{"compound": "Zn4Ba3Ge2", "space_group": "C2/m", "system": "(010) surface, t_film = 6.6 Å", "method": "GGA-PBEsol", "DOS near EF (about ±0.2 eV) [states/eV per atom]": 0.715}
{"compound": "Nb8Ge", "space_group": "Fmmm", "method": "MS-B86bl", "remark": "doubtful: it includes the strain energy of another functional's geometry", "E_f [eV atom⁻¹]": -0.09}
{"compound": "Al6OsReU4", "space_group": "P-3m1", "system": "(10-10) surface, t_film = 9.0 Å", "method": "rVV10", "DOS near EF (about ±0.2 eV) [states/eV per atom]": 1.483, "spin polarization near the Fermi level [%]": 15.49, "largest on-site spin moment [μB]": 1.058}
{"compound": "MoTaN", "space_group": "P4/nmm", "system": "Cd_{Mo}, 1 of 8 replaced", "method": "r²SCAN+SOC", "substitutional energy [eV]": 2.95}
{"compound": "InSnBr3", "space_group": "R-3", "system": "(10-11) surface, 12.8 Å film", "method": "HSE06", "computed lowest direct bandgap [eV]": 2.548}
{"compound": "Hf3Fe2Si4", "space_group": "C2/m", "system": "(010) surface, t_film = 7.8 Å", "method": "HSE06", "workfunction [eV]": 4.36}
{"compound": "Sc2S2Se", "space_group": "Immm", "system": "(100) surface, t_film = 7.4 Å", "method": "HSE12s", "computed Eg [eV]": 2.12}
{"compound": "HgZrS2", "space_group": "R-3m", "system": "(11-20) surface, t_film = 3.6 Å", "method": "HSE06", "computed lowest direct bandgap [eV]": 1.731}